LaTiSi3 (P63/mmc)
functional: DFT (r2SCAN)
magnitude of C_Q(Ti): 14.8 MHz
highest NQR transition frequency for Ti: 3.16 MHz
Si-site V_zz: 0.86 ×10²¹ V/m²
EFG asymmetry parameter η at the Si site: 0.16

RuCuZn4 (Cmmm)
functional: DFT (r2SCAN)
magnitude of C_Q(Cu): 43.3 MHz
highest NQR transition frequency for Cu: 21.7 MHz

ScBiF₆ (R3̄)
functional: DFT (r2SCAN)
magnitude of C_Q(Sc): 1.52 MHz
highest NQR transition frequency for Sc: 0.326 MHz
F-site V_zz: 6.85 ×10²¹ V/m²
EFG asymmetry parameter η at the F site: 0.14

C₆H₁₈N₂O₆S₂Zn (C2/c)
functional: r²SCAN+rVV10
magnitude of C_Q(Zn): 7.89 MHz
highest NQR transition frequency for Zn: 2.37 MHz
S-site V_zz: -21.0 ×10²¹ V/m²
EFG asymmetry parameter η at the S site: 0.13
magnitude of C_Q(S): 35.3 MHz
highest NQR transition frequency for S: 17.7 MHz